Simulation summary

crystal & space group & system & method & remark & result \\
\hline
HfSiO4 & I41/amd & Ni on Hf's site, charge 0, spin 1, about C1 symmetry, nucleus: O with 1 Si at 1.62 Å, 1 Ni at 2.12 Å and 1 Hf at 2.17 Å, 2.12 Å from the atom with the most spin & DD-PBE0 on HSE06 geometries & - & ¹⁷O Fermi contact term -21.5 MHz; anisotropic ¹⁷O hyperfine coupling constant b (A∥ = a + 2b) -3.11 MHz; e²qQ/h for ¹⁷O 3.50 MHz; atomic spin population (Voronoi partitioning) 0.027 electrons \\
sublimation 1/2 Pb2(hmds)2(OiPr)2(s) → PbC9H25NOSi2(g) & - & molecular solid, space group: P-1, formula units per primitive cell: 1 & r²SCAN-D4//rev-vdW-DF2 & the same calculation in rev-vdW-DF2 missed its lab check on differences between like compounds & E_sub (no ZPE or thermal corrections) 151.6 kJ mol⁻¹; ΔH_subl at T = 298 K 148.0 kJ mol⁻¹ \\
Si-N bond cleavage in Si(OH)F2-NHSiH3 (silicon nitride cluster model) by HO2⁻ in water, O-O bond of HO2⁻ retained & - & 3 additional explicit H₂O, etchant at 1 mol L⁻¹, associative reaction path & r²SCAN-D4/SMD//B3LYP-D4 & this method missed its lab check & ΔG of the product complex vs. separated reactants (25 °C) -62.6 kJ mol⁻¹ \\
an extra Ir atom in amorphous LaAlO3 & - & charge 0, mean over cells' lowest sites & r²SCAN+rVV10 on r²SCAN geometries & not checked against measurements; a learned potential made the glass & incorporation energy with respect to bulk Ir 3.41 eV; solution energy relative to an isolated Ir atom -4.16 eV \\
bare Co(0001) surface & - & C atom (bonded to 2 H and 2 C; one of 2 alike) of intact adsorbed BuOH, θ = 1.19 nm⁻² & r²SCAN on r²SCAN+rVV10 geometries & the hole is probably overscreened in this small cell & final-state partial charge on C from Bader analysis, including the charge of the core hole -1.10 e; increase in the adsorbate's Bader electron population with the core hole (an overestimate of the charge transfer) 0.34 \\
N substituting for O at the 180° domain wall on (010) in ferroelectric orthorhombic (Pca2_1) Hf0.5Zr0.5O2 & - & with the tetragonal pattern kept and the polar layers in register, cations ordered in planes that alternate along c, at -1% biaxial strain across the polar axis, charge -1, defect at (0.25, 0.75, 0.25) of the non-polar parent's cell, 3-fold O site, one defect per 53 Å² of wall, wall moving with oxygen staying in its cation tetrahedron & HSE06 on r²SCAN+rVV10 geometries & not checked against measurements; the wall slides freely from some places; uncorrected for its images' field, which can attract the wall & overall DW propagation barrier across the defect site (easier direction) 0.464 eV; maximum cumulative energy rise as the domain wall passes the defect, harder direction 0.494 eV \\
the aqueous cleavage of the Si-C bond of Si(OH)2F-CH3 (a cluster model of a low-k organosilicate) by two HF & - & 3 further explicit waters, etchant at 1 mol/L, its parts already together, associative path & ωB97M-V/C-PCM//B3LYP-D4 & this method missed its lab check & ΔG of the product complex vs. separated reactants (25 °C) -86.1 kJ mol⁻¹ \\
electron-impact cracking of TaCl2Br3 gas to TaCl2Br2⁺ + Br + 2e⁻ & - & - & CCSD(T)//ωB97X-D3(BJ) & not checked against measurements & thermochemical threshold Eth(0 K) 9.85 eV \\